When the W-Pt compound WPt (Pmma) is calculated with DFT-PBEsol, the VRH Poisson's ratio is 0.285, the polycrystalline longitudinal sound velocity is 5.118 km/s, the v_t (polycrystal) is 2.806 km/s and the θ_D from elastic constants is 377.2 K. We ran GAM on AsGa4In2NP4 (P1) and found that its atomic volume is 21 A^3/atom. We ran HSE06+D3(BJ) on Sb2S3 (antimony sulfide) (Pmn21) (remark: without LO-TO splitting) and found that its top zone-centre optical mode is 350 cm-1. We ran DFT-PBEsol on the Mg-Ti-Ir-Ga compound MgTiIrGa (F-43m) (remark: doubtful) and found that its mean high-frequency relative permittivity is 21.33, its directionally averaged lattice thermal conductivity κ_L at 300 K is 8.075 W/m-K, its mean phonon thermal conductivity κ_ph at 300 K, excluding phonon-isotope scattering is 8.166 W/m-K and its mean long-wavelength refractive index is 4.618.